First-principles data

Compound	Symmetry	System	Theory	Result
NaMoF₆	Fm-3m	-	DFT (r2SCAN)	largest atomic moment 0.52 μB; magnetisation 0.08 T; lead of parallel spins over the best other order 0.0 meV per magnetic atom
2H-WSeS	-	-	r2SCAN+D4	calculated excess of a free layer's least direct gap over its band gap 0.00 eV; depth of a free layer's highest filled level below the vacuum's 5.64 eV; step in the vacuum level across a free layer 0.72 eV; calculated excess of a free layer's band gap over the crystal's 0.74 eV; net moment of a free layer 0 μB per nm²
Fr₄Pd₂Br₅Cl₃	Pmm2	-	r2SCAN+rVV10	calculated least direct gap 1.74 eV
Na₆LiSe₃Cl	P6₃mc	-	r2SCAN+rVV10	density 2.69 g/cm³; cohesive energy 3.00 eV/atom
NaGdGeO4	Pnma	-	r2SCAN+rVV10	formation energy -2.67 eV per atom
NaCeSe₂	R-3m	-	DFT (r2SCAN)	shear modulus 23 GPa; Young's modulus 56 GPa
Gd₃CuO₆	Cmc2₁	-	DFT (r2SCAN)	largest atomic moment 6.86 μB; magnetisation 1.61 T; lead of parallel spins over the best other order -24 meV per magnetic atom
BaMgMn₄As₄	I-4m2	-	DFT (r2SCAN)	volume 22.6 Å³ per atom
Cs2CaSnCl6	Fm-3m	-	r2SCAN+rVV10	magnetic moment 0.00 μB per atom
Na₂LiBiF₆	Pmn2₁	-	r2SCAN+rVV10	volume 12.9 Å³ per atom
CsVO₂	I-42d	-	r2SCAN+U	largest atomic moment 1.37 μB; magnetisation 0.00 T; lead of parallel spins over the best other order -2 meV per magnetic atom
Mg₂Mn₂CrO₈	C2/m	-	r2SCAN+U	volume 10.9 Å³ per atom
Cs₃Mn₂Fe₄As₆	Fmmm	-	DFT (r2SCAN)	volume 25.2 Å³ per atom
LiLuHgTe₃	R3m	-	hybrid DFT (HSE06)	calculated least direct gap 1.47 eV
Cs₂NiAs₂	Ibam	-	DFT (r2SCAN)	density 4.54 g/cm³; energy above competing phases 173 meV/atom; cohesive energy 2.72 eV/atom; states at Fermi level 0.76 per eV per atom
In₃MoBr₅	C2/m	-	r2SCAN+U	calculated band gap 1.73 eV
Ca₃Al₂O₆	R-3c	-	r2SCANh	magnetic moment 0.00 μB per atom
NaYF₄	I4₁/amd	-	DFT (r2SCAN)	volume 13.0 Å³ per atom
Au₂MnAl	P4/mmm	-	DFT (r2SCAN)	calculated band gap 0.00 eV
Hf2FeBe	Fm-3m	-	DFT (r2SCAN)	largest atomic moment 1.46 μB; magnetisation 0.08 T; size of the spin polarisation at Fermi level 32 %; lead of parallel spins over the best other order 97 meV per magnetic atom
CaNi12B6	R-3m	-	DFT (PBE)	formation energy -0.36 eV per atom
MgSn(BO3)2	R-3	start: r²SCAN	GW (G0W0 from r2SCAN)	calculated band gap 7.03 eV
Li2NbF6	P-31m	-	DFT (PBE)	largest atomic moment 0.48 μB; magnetisation 0.00 T; lead of parallel spins over the best other order 0.0 meV per magnetic atom
PdPtTe₄	P-3m1	-	DFT (r2SCAN)	formation energy -0.38 eV per atom